[HSE06 on r2SCAN geometries] amorphous indium-gallium oxide (1:5 In:Ga), Ga atom (bonded to 5 O at 1.85 to 2.03 Å), undefected host, quenched structure no. 6 (remark: such values missed their lab check; a learned potential made the glass): ⁷¹Ga NMR quadrupolar coupling parameter C_Q = 11.7 MHz
[LAK on r2SCAN geometries] amorphous gallium-zinc oxide (1:1 Ga:Zn), Ga atom (bonded to 4 O; 3.81 Å from the defect) at interstitial H (charge -1; as a hydroxyl; nearest metals Zn at 2.4 Å, Zn at 2.4 Å, Zn at 2.5 Å, Zn at 2.6 Å and Ga at 2.7 Å) (remark: such values missed their lab check; a learned potential made the glass; metals trap two of the electrons; includes a lasting rearrangement of the glass): ⁷¹Ga NMR quadrupolar coupling parameter C_Q = 12.7 MHz
[LAK on r2SCAN geometries] non-crystalline Ga2O3, Ga atom (bonded to 5 O; 3.19 Å from the defect) at an O vacancy (charge +2; the missing O was bonded to 4 Ga; nearest metals Ga at 2.0 Å, Ga at 2.1 Å, Ga at 2.5 Å, Ga at 2.7 Å and Ga at 3.1 Å) (remark: such values missed their lab check; a learned potential made the glass): ⁷¹Ga NMR quadrupolar coupling parameter C_Q = -12.4 MHz
[LAK on r2SCAN geometries] amorphous gallium-zinc oxide (5:1 Ga:Zn), Ga atom (bonded to 4 O; 2.80 Å from the defect) at an O vacancy (charge 0; the missing O was bonded to 3 Ga; nearest metals Ga at 1.4 Å, Ga at 1.6 Å, Ga at 2.0 Å, Ga at 2.8 Å and Zn at 3.1 Å) (remark: such values missed their lab check; a learned potential made the glass): ⁷¹Ga NMR quadrupolar coupling parameter C_Q = -25.1 MHz